Computed values

Formula; Symmetry; Case; Functional; Remark; Result
orthorhombic PtO₂; Cmce; temperature: 600, bands: hse06, doping: 21; Boltzmann transport at a constant relaxation time (r2SCAN's bands fitted to HSE06's, with spin-orbit coupling); -; "Seebeck coefficient at 600 K and an electron concentration of 10²¹ cm⁻³ in the constant relaxation time approximation -167 uV/K; inertial (conductivity) effective mass at 10²¹ electrons/cm³ and 600 K 1.30 m_e; N_v*K* at 600 K for an electron density of 10²¹ cm⁻³ 4.6; power factor S²σ at optimal electron doping at 600 K for a relaxation time of 10 fs 60.6 μW/(cm K²); maximum n-type power factor along the best axis at 600 K (τ = 10 fs) 79.3 μW/(cm K²); ratio of the maximum n-type power factor along the best axis to the worst-axis power factor at the same carrier concentration and 600 K 1.9"
triclinic Zn(OH)₂·H₂O(1-10) slab; P1; -; PBEsol; -; surface energy σ 0.4 J/m²
tetragonal CuAlGe₂As₄; I-4; -; r2SCAN; -; bulk modulus B_0 74 GPa
rhombohedral GaSiSe; R-3m; carriers: electrons; HSE06; -; "smallest principal electron effective mass (HSE06) 0.18 m_e; largest principal electron effective mass (HSE06) 0.19 m_e; HSE06 electron DOS mass 0.18 m_e; assured DOS mass m_d* for electrons from HSE06 0.15 m_e; HSE06 conduction-band complexity factor 1; assured electron complexity factor (HSE06) 0.9"
triclinic (NO)(PF₆); P-1; (20-1) surface plane; r2SCAN+rVV10; -; ionization energy 9.7 eV
orthorhombic NaTaO3; Pnma; (001) surface; r2SCAN; may be polar; surface energy σ 1.8 J/m²
MgS; Fm-3m; temperature: 300; Boltzmann equation in PET-MAD, on a structure that the potential relaxed and DFT didn't; -; "off-diagonal share of the lattice thermal conductivity at 300 K in an MLIP-based BTE calculation 1.00 %; 4-phonon scattering normalised by total scattering for heat-transporting modes at 300 K (phonon Boltzmann equation, MLFF) 20.3 %; Λ_50 at 300 K (phonon BTE, MLIP) 20.4 nm; 300 K lattice thermal conductivity (LTC) along a from the Peierls–Boltzmann equation using a machine-learned potential 17.85 W/m-K; lattice thermal conductivity κ_b at 300 K from BTE calculations with an ML potential 17.85 W/m-K; lattice thermal conductivity along the c axis at 300 K (BTE, MLIP) 17.85 W/m-K"
rhombohedral Rb₇Na₃Er₄(IO₃)F₂₁; R3; -; HSE06; 4f levels left out; calculated smallest direct band-gap energy E_g,dir 6.38 eV
cubic LiSc₃O₃N; Pm-3m; -; PBEsol; -; "shear modulus 138 GPa; elastic modulus (E) 334 GPa"
tetragonal K₃Te₄O₁₂; P4/mmm; -; r2SCAN; -; cell volume per atom 14 A^3/atom
tetragonal Mg₇NiO₈; P4/mmm; temperature: 300, grain: 20; r2SCAN+U; without scattering by spins; "lattice thermal conductivity along the most conductive direction at 300 K (BTE, r2SCAN+U) 36.28 W/m-K; average lattice thermal conductivity of the isotopically pure crystal at 300 K (BTE, r2SCAN+U) 35.46 W/m-K; BTE-calculated LTC along the a axis at 300 K using r2SCAN+U 36.28 W/m-K; lattice thermal conductivity along the b axis at 300 K (BTE, r2SCAN+U) 36.28 W/m-K; r²SCAN+U Boltzmann transport lattice thermal conductivity κ_lat along [001] at 300 K 26.38 W/m-K"
cubic Ca₄MgIr; F-43m; -; r2SCAN; -; net magnetic moment μ 0.0 μB/atom
rhombohedral Sr₅Sm₂Rh; R-3m; -; r2SCAN; -; "width of the energy window where the principal components of Re ε differ in sign 0.00 eV; CIELAB chroma 7; L* 77; a* (redness/greenness) -2; CIELAB b* 7; lowest principal plasma energy 1.77 eV"
Cu4SiS5; I-4; -; r2SCAN, for the best-conducting or the mean polarisation; -; lowest plasmon energy (best-conducting or mean polarization) 1.66 eV
KHI2; Immm; -; r2SCANh; -; total (electronic + ionic) dielectric constant 26
orthorhombic Li₂AuPO₄; Pmn2₁; -; r2SCAN, without spin-orbit coupling, over all directions; -; effective mass of electrons 0.55 m_e